unsupported (001) slab of rutile TiO2 (space group P42/mnm) containing 10 cation layers, 2×2 supercell, 3 × (O adsorbed as peroxide) per 84 Å² cell on each surface
functional: r²SCAN on r²SCAN+rVV10 geometries
remark: not checked against measurements; these methods wrongly put other TiO2 phases below rutile
formation energy from bulk rutile (P42/mnm) and free O2 molecules at 0 K: 434.3 meV per cation